{"formula": "W2Se3Te", "sg": "Pmc21", "case": "sheet, 1 layer", "xc": "PBE+D3(BJ)", "mean distance to the nearest neighbour [Å]": 2.569, "height between the outermost atoms [Å]": 3.585, "lattice constant a [Å]": 3.342, "lattice constant b [Å]": 5.774}
{"formula": "InAlPAs(11-20)", "sg": "R3m, #160", "case": "8.2-Å-thick slab", "xc": "PBE", "mean distance to the nearest neighbour [Å]": 2.450, "distance between the film's outermost nuclei [Å]": 7.178, "shortest distance between two atoms [Å]": 2.362}
{"formula": "Ti2CN", "sg": "P4/mmm, #123", "xc": "PET-MAD-S 1.6 (machine-learned potential)", "volume [Å³ per atom]": 9.9}
{"formula": "In2NAs", "sg": "R3m", "case": "C substituting for N, under -2% of biaxial strain in the (0001) plane (on the ordered crystal's own axes), 1 in 7", "xc": "PBE+D3(BJ)", "density of states within about 0.4 eV of the Fermi level [states/eV per atom]": 0.190}